Simulation summary

SiH2CH3 adsorbed on the Si-terminated (112) surface of tetragonal MoSi2 precovered with Si at 16.9 nm⁻², simulation cell of 1.24 nm² in the surface plane
functional: optB88-vdW//rev-vdW-DF2
remark: the same calculation in rev-vdW-DF2 missed its lab check on clean surfaces; the surface itself rearranges; the layer rearranges into a lower form than its reference
formation energy E_f with respect to gaseous CH4, SiH4 and H2: -0.74 eV
ΔΔE_ads vs. clean surface (positive = weaker binding): -0.08 eV

NH2NH adsorbed on Ru(0001) precovered with 2.0 CH2CHCHCH2 per nm², 1.02 nm² cell
functional: r²SCAN+rVV10//rev-vdW-DF2
remark: the same calculation in rev-vdW-DF2 missed its lab check on clean surfaces
formation energy (reference species: NH3(g), H2(g)): 0.52 eV
ΔΔE_ads vs. clean surface (positive = weaker binding): 0.47 eV

interstitial H near the interfaces of HfO2 over SiO2 on Si(110), 0.1 Å into the Si from interface 1, the upper (110) face of Si against SiO2, bonded to 1 O at charge +1, bonded to 1 Si at charge -1, Fermi level at the VBM of Si, against H2 molecules
functional: HISS
remark: one site in one model; its rebonding leaves an atom further out short of a bond; not checked against measurements
defect formation energy in charge state 0: 1.19 eV

Si on Hf's site near the interface of monoclinic HfO2(001) on amorphous SiO2, 0.4 Å into the monoclinic HfO2 from interface 2, at a site bonded to 7 O, Fermi level at the VBM of monoclinic HfO2, against Si and hcp Hf
functional: r²SCAN
remark: one site in one model; not checked against measurements
defect formation energy in charge state +2: 1.98 eV
defect formation energy in charge state 0: 2.92 eV

cyclo-C(CH2C)CHCHCHCH adsorbed on Ir(100)
functional: r²SCAN+rVV10//rev-vdW-DF2
remark: the same calculation in rev-vdW-DF2 missed its lab check
formation energy (reference species: CH4(g), H2(g)): 5.28 eV

oxygen interstitial (O_i) in amorphous In-Ga oxide with In:Ga = 1:2, site hosting a peroxo group at defect charge 0, each O bound to two Ga (1.91, 1.94 Å for one and 1.99, 2.03 Å for the other), Fermi level at the bottom of the conduction band, with respect to 1/2 O2
functional: HISS
remark: a learned potential made the glass; not checked against measurements, and a related check on crystals missed; one site in one model; includes a lasting rearrangement of the glass
formation energy in charge state -2: -2.09 eV

interstitially incorporated O close to where the Al2O3 film meets the 4H-SiC(0001) substrate, 4.6 Å into the amorphous Al2O3 from interface 2, the C face, (000-1), of 4H-SiC against Al2O3, bonded to 3 Al at charge -2, Fermi level at the VBM of 4H-SiC, against O2 molecules
functional: r²SCAN
remark: one site in one model; not checked against measurements
defect formation energy in charge state -2: -0.89 eV

O at an interstitial site in low-density amorphous InGaZnO4, ρ = 5.53 g cm⁻³, at a site where it rests at charge 0 as a peroxide ion, with O bonded to Zn at 2.00 Å, In at 2.16 Å, and O bonded to Zn at 2.06 Å, Zn at 2.11 Å, In at 2.28 Å, Fermi level at the conduction band minimum, against ½O2
functional: r²SCAN
remark: a learned potential made the glass; not checked against measurements, and a related check on crystals missed; one site in one model
formation energy in charge state 0: 0.64 eV

cyclo[CCH(O)CH2CH2CCHCH2CH2] adsorbed on Rh(100)
functional: optB88-vdW//rev-vdW-DF2
remark: the same calculation in rev-vdW-DF2 missed its lab check; some starts fell apart, so it may be short-lived
formation energy E_f with respect to gaseous H2O, CH4 and H2: 6.51 eV

W(CH3) adsorbed at 4.8 CH nm⁻² precoverage on the Si-terminated tetragonal WSi2(112) surface, simulation cell of 1.24 nm² in the surface plane
functional: RPBE//rev-vdW-DF2
remark: the same calculation in rev-vdW-DF2 missed its lab check on clean surfaces; the surface itself rearranges
ΔE_f (vs. W(s), CH4(g), H2(g)): 1.07 eV
ΔΔE_ads vs. clean surface (positive = weaker binding): 0.02 eV

interstitial O near the interface of amorphous La2O3 on amorphous SiO2, 2.7 Å into the amorphous La2O3 from interface 1, bonded to 2 La + 1 O at charge 0, bonded to 3 La + 1 Si at charge -2, Fermi level at the VBM of amorphous La2O3, against O2 molecules
functional: r²SCAN
remark: one site in one model; not checked against measurements
defect formation energy in charge state 0: -0.20 eV
defect formation energy in charge state -1: 0.84 eV

interstitial O near SiO2 on polar Al0.25Ga0.75N faces, 2.4 Å into the Al0.25Ga0.75N from interface 2, the N face, (000-1), of Al0.25Ga0.75N against SiO2, bonded to 2 Al + 2 Ga at charge +2, bonded to 2 Al + 1 Ga at charge -2, Fermi level at the VBM of Al0.25Ga0.75N, against O2 molecules
functional: HSE06
remark: one site in one model; not checked against measurements
defect formation energy in charge state 0: 0.51 eV
defect formation energy in charge state -1: 3.50 eV

an N vacancy near the interface of SiO2 on Si3N4 (model 2), 1.2 Å into the amorphous Si3N4 from interface 2, at a site bonded to 3 Si, Fermi level at the VBM of amorphous Si3N4, against N2 molecules
functional: r²SCAN
remark: one site in one model; not checked against measurements
defect formation energy in charge state 0: 4.79 eV
defect formation energy in charge state -1: 5.66 eV

CHCCHCC adsorbed on the AlCl-precovered (5.5 nm⁻²), Al/Co-terminated CoAl(110) surface, simulation cell of 0.91 nm² in the surface plane
functional: optB88-vdW//rev-vdW-DF2
remark: the same calculation in rev-vdW-DF2 missed its lab check on clean surfaces; an adsorbed state may be short-lived
formation energy (reference species: CH4(g), H2(g)): 7.45 eV
ΔΔE_ads vs. clean surface (positive = weaker binding): 1.35 eV

interstitial C near the interface of nitrided SiO2 on 4H-SiC(11-20), 0.9 Å into the 4H-SiC from interface 2, bonded to 1 O at charge +2, bonded to 1 N + 3 Si at charge -2, Fermi level at the VBM of 4H-SiC, against graphite
functional: r²SCAN
remark: one site in one model; not converged with the cell's size; its depth differs with its charge; not checked against measurements
defect formation energy in charge state +2: 4.48 eV

CH3CH2O adsorbed on Mo(110) precovered with 2.3 (Cp) per nm², 1.75 nm² cell
functional: RPBE//rev-vdW-DF2
remark: the same calculation in rev-vdW-DF2 missed its lab check on clean surfaces
formation energy E_f with respect to gaseous CH4, H2O and H2: 1.44 eV

As vacancy near the interface of pseudomorphic In0.5Ga0.5P on GaAs(001), 7.7 Å into the GaAs from interface 1, at a site bonded to 4 Ga, Fermi level at the VBM of GaAs, against grey As
functional: r²SCAN
remark: one site in one model; not checked against measurements
defect formation energy in charge state +3: 3.83 eV
defect formation energy in charge state +2: 3.66 eV
defect formation energy in charge state +1: 3.25 eV
defect formation energy in charge state 0: 3.73 eV
defect formation energy in charge state -1: 4.16 eV

vacant Si site near the boundary between Si2N2O and a Si(001) substrate, on the Si side, 9.0 Å from interface 2, site with 4 Si nearest neighbors, Fermi level at the Si valence band maximum, Si reservoir
functional: HISS
remark: one site in one model; not checked against measurements
defect formation energy in charge state +2: 4.17 eV

interstitial O defect in the near-interface region of an amorphous HfO2/monolayer MoS2 stack, 0.1 Å into the monolayer MoS2 from interface 2, bonded to 3 Hf at charge +2, bonded to 3 Hf at charge -2, Fermi level at the VBM of monolayer MoS2, against O2 molecules
functional: HSE06+D3(BJ)
remark: one site in one model; includes a wider rearrangement of the stack; the defect moves or rebonds away from this site; not checked against measurements
defect formation energy in charge state +1: -0.86 eV
defect formation energy in charge state 0: -0.76 eV

interstitial H near the interface of GeO2 on Ge(110), 5.6 Å into the amorphous GeO2 from interface 2, bonded to 1 O at charge +1, bonded to 1 O at charge -1, Fermi level at the VBM of Ge, against H2 molecules
functional: HISS
remark: one site in one model; its rebonding leaves an atom further out short of a bond; the H stays a proton, with its electrons on the stack's own atoms; not checked against measurements
defect formation energy in charge state 0: 0.91 eV
defect formation energy in charge state -1: 1.51 eV

Al(N(CH3)2)3I adsorbed on Al-terminated D023-ZrAl3(110)
functional: r²SCAN+rVV10//rev-vdW-DF2
remark: the same calculation in rev-vdW-DF2 missed its lab check
E_form (ref. Al(s), CH4(g), NH3(g), HI(g), H2(g)): 1.29 eV

substitutional silicon (Si_Al) near the interface in an amorphous Al2O3-on-InGaZn4O7 stack, both layers amorphous, 2.0 Å into the amorphous Al2O3 from interface 1, at a site bonded to 4 O, Fermi level at the VBM of amorphous InGaZn4O7, against Si and fcc Al
functional: r²SCAN
remark: one site in one model; not converged with the cell's size; not checked against measurements
defect formation energy in charge state +1: -0.72 eV

V_Ge near the interface of HfO2-capped SiO2 on Si0.75Ge0.25(001) strained to Si, 4.5 Å into the Si0.75Ge0.25 from interface 4, the lower (001) face of Si0.75Ge0.25 against SiO2, at a site bonded to 1 Ge + 3 Si, Fermi level at the VBM of Si0.75Ge0.25, against Ge
functional: HSE06
remark: one site in one model; a nearby site is lower; a lower state of another sort isn't counted; not converged with the cell's size; not checked against measurements
defect formation energy in charge state +1: 3.63 eV
defect formation energy in charge state -1: 4.17 eV
defect formation energy in charge state -2: 4.76 eV

CH3C(CH2)CH2(ads) on RuAl(110) with Al/Ru termination
functional: rev-vdW-DF2
remark: this method missed its lab check
formation energy (reference species: CH4(g), H2(g)): 2.20 eV